With r²SCAN, we obtain for K4CdAs2 (R-3m) a lattice thermal conductivity along the most conductive direction at room temperature (BTE, r2SCAN) of 1.15 W m⁻¹ K⁻¹.

Calculations on monoclinic BiScO$_4$ (P2/c, #13) with r²SCAN yield a lattice thermal conductivity along the most conductive direction at room temperature (BTE, r2SCAN) of 12.43 W m⁻¹ K⁻¹.

Calculations on 2H-tungsten(IV) selenide with r²SCAN+rVV10 yield a lattice thermal conductivity along the most conductive direction at room temperature (BTE, r2SCAN) of 57.66 W m⁻¹ K⁻¹.

Experiment gives In2Se3 (β, R-3m) a thermal conductivity of 60 W/(m K) (in the basal plane, 35 nm thick layer, micro-Raman with FEA). With r²SCAN+rVV10, we obtain for In2Se3 (Cc) (temperature: 300) a lattice thermal conductivity along the most conductive direction at room temperature (BTE, r2SCAN) of 2.63 W m⁻¹ K⁻¹, a directionally averaged lattice thermal conductivity κ$_l$ at room temperature for a monoisotopic composition (Peierls–Boltzmann equation, r2SCAN) of 2.16 W m⁻¹ K⁻¹, a fractional four-phonon contribution to the inverse lifetime of heat-carrying phonons at room temperature from Boltzmann transport theory at the r2SCAN level of 17.8 %, a cutoff MFP giving half of the total lattice thermal conductivity at room temperature by the BTE with the r2SCAN meta-GGA of 41.4 nm, a lattice contribution to the thermal conductivity along a at room temperature (Boltzmann transport, r2SCAN functional) of 2.36 W m⁻¹ K⁻¹ and a lattice thermal conductivity along the b axis at room temperature (BTE, r2SCAN) of 1.64 W m⁻¹ K⁻¹.

Calculations on tetragonal MgIn$_2$Te$_4$ (magnesium indium telluride) (I$\bar{4}$, #82) with r²SCAN yield a lattice thermal conductivity along the most conductive direction at room temperature (BTE, r2SCAN) of 3.61 W m⁻¹ K⁻¹.

Calculations on wurtzstannite copper zinc silicon selenide with r²SCAN yield a lattice thermal conductivity along the most conductive direction at room temperature (BTE, r2SCAN) of 5.45 W m⁻¹ K⁻¹.

With r²SCAN, we obtain for Cs2SiAs2 (Ibam) a lattice thermal conductivity along the most conductive direction at room temperature (BTE, r2SCAN) of 2.18 W m⁻¹ K⁻¹.

Calculations on β-sodium metaaluminate with r²SCAN yield a lattice thermal conductivity along the most conductive direction at room temperature (BTE, r2SCAN) of 10.76 W m⁻¹ K⁻¹.

With r²SCAN, we obtain for rhombohedral ordered CdTe$_{0.5}$Se$_{0.5}$ (R3m, #160) a lattice thermal conductivity along the most conductive direction at room temperature (BTE, r2SCAN) of 4.34 W m⁻¹ K⁻¹.

With r²SCAN, we obtain for chalcopyrite cadmium silicon diarsenide (I$\bar{4}$2d, #122) a lattice thermal conductivity along the most conductive direction at room temperature (BTE, r2SCAN) of 7.86 W m⁻¹ K⁻¹.

Calculations on AgCd2GaS4 (Pmn21) with r²SCAN yield a lattice thermal conductivity along the most conductive direction at room temperature (BTE, r2SCAN) of 2.03 W m⁻¹ K⁻¹.

With r²SCAN, we obtain for orthorhombic K$_2$Zn$_3$SiAs$_4$ (Ibam, #72) (temperature: 300) a lattice thermal conductivity along the most conductive direction at room temperature (BTE, r2SCAN) of 2.00 W m⁻¹ K⁻¹, a directionally averaged lattice thermal conductivity κ$_l$ at room temperature for a monoisotopic composition (Peierls–Boltzmann equation, r2SCAN) of 1.57 W m⁻¹ K⁻¹, a fractional four-phonon contribution to the inverse lifetime of heat-carrying phonons at room temperature from Boltzmann transport theory at the r2SCAN level of 11.8 %, a cutoff MFP giving half of the total lattice thermal conductivity at room temperature by the BTE with the r2SCAN meta-GGA of 13.4 nm, a lattice contribution to the thermal conductivity along a at room temperature (Boltzmann transport, r2SCAN functional) of 2.00 W m⁻¹ K⁻¹ and a lattice thermal conductivity along the b axis at room temperature (BTE, r2SCAN) of 1.99 W m⁻¹ K⁻¹.

Calculations on NaLuCl4 (Pbcn) with r²SCAN yield a lattice thermal conductivity along the most conductive direction at room temperature (BTE, r2SCAN) of 0.83 W m⁻¹ K⁻¹.

With r²SCAN, we obtain for alpha-cristobalite silicon dioxide (P4$_1$2$_1$2, #92) a lattice thermal conductivity along the most conductive direction at room temperature (BTE, r2SCAN) of 4.72 W m⁻¹ K⁻¹.

Calculations on monoclinic RbCuHfSe$_3$ (P2$_1$/m, #11) with r²SCAN yield a lattice thermal conductivity along the most conductive direction at room temperature (BTE, r2SCAN) of 2.25 W m⁻¹ K⁻¹.

With r²SCAN, we obtain for tetragonal ordered Ge$_{0.5}$Si$_{0.5}$O$_2$ (I$\bar{4}$, #82) a lattice thermal conductivity along the most conductive direction at room temperature (BTE, r2SCAN) of 13.17 W m⁻¹ K⁻¹.